RPBE//r2SCAN+rVV10 gives the reaction NH3(g) → NH2* + H* (dissociative adsorption) at two neighbouring rebonded atoms at a step's foot (bare Si and bare Si) on clean Si(001)-2×1 with rebonded SB steps (4.73 nm² cell) (remark: r2SCAN+rVV10 missed its lab check on barriers; its electronic state is in doubt; other bonds change too; the steps were kept buckled, though a level form with spins is lower in some methods) a transition-state energy relative to the adsorbed state of 0.74 eV, an E_TS relative to separated reactants of -0.41 eV and a reverse activation energy of 1.49 eV.
RPBE//r2SCAN+rVV10 gives the reaction Ge2H6(g) → GeH3* + GeH3* (dissociative adsorption; GeH3 goes to the Ge atom and GeH3 to the Si atom) at two neighbouring rebonded atoms at a step's foot (bare Si and bare Ge) on otherwise H-covered Si(001)-(2×1) with SB steps (rebonded) (4.73 nm² cell) (remark: r2SCAN+rVV10 missed its lab check on barriers) a transition-state energy relative to the adsorbed state of 0.70 eV and an E_TS relative to separated reactants of 0.62 eV.
rev-vdW-DF2//r2SCAN+rVV10 gives the etch step (*O)3Si(CH3) + HCl(g) → (*O)3SiCl + CH4(g) (HCl replacing CH3) on amorphous SiO2 with 4.1 Si-CH3 per nm² (at the Si that starts bonded to O at 1.62, O at 1.64, O at 1.67 and C at 1.85 Å, whose 1.85 Å bond breaks, 1.45 nm² cell) (remark: r2SCAN+rVV10 missed its lab check on barriers; may include the release of crowding strain; one patch of a glass that a learned potential made; one site of one small amorphous model) an intrinsic activation barrier (referenced to the adsorbed reactants) of 1.88 eV, a TS energy relative to isolated reactants of 1.56 eV and a backward activation energy E_a,b (adsorbed products as reference) of 2.77 eV.
RPBE//r2SCAN+rVV10 gives the etch step CCl4(g) → CCl3 (near the surface, with no covalent bond to it) + Cl (on 3 Mo) (CCl4 breaking its C-Cl bond) on monolayer MoS2, with one top S in 16 missing (1.40 nm² cell) (remark: not checked against measurements; the path was followed in a higher electronic state) a ΔE‡ relative to the adsorbed state of 0.71 eV, a transition state energy with respect to the separated reactants of 0.98 eV, a reverse activation energy of 0.39 eV and an overall barrier height, max(E_j − E_i) for state j after state i of 0.98 eV.